Computed values

## hydroxylated α-cristobalite SiO2(101) (4.9 OH/nm², single silanols), etch step (*O)SiF(CH3)2 + HF(g) + H2O(g) → *OH + H2O(g) + SiF2(CH3)2(g) (HF breaking the last Si-O back bond, with H2O as the proton's relay), computational cell spanning 1.63 nm² in the surface plane
HSE06-D3(BJ)//r2SCAN+rVV10 with a ωB97M-V cluster correction results
remark: not checked against measurements
total adsorption energy of the two co-adsorbed reactants (negative for exothermic adsorption): -1.26 eV
energy of reaction for infinitely separated reactants and products: 0.04 eV
E(adsorbed products) − E(separated reactants): -1.20 eV
combined desorption energy of the two volatile products: 1.24 eV

## β-Si3N4(0001) with 6.0 Cl and 6.0 NH per nm², etch step (*N)2(*NH)SiCl + HF(g) + NH3(g) → (*N)2SiClF + *NH2 + NH3(g) (HF breaking the Si-N back bond (to *NH), with NH3 as the proton's relay), 1.50 nm² cell
HSE06-D3(BJ)//r2SCAN+rVV10 with a CCSD(T) cluster correction results
remark: not checked against measurements
total adsorption energy of the two co-adsorbed reactants (negative for exothermic adsorption): -0.72 eV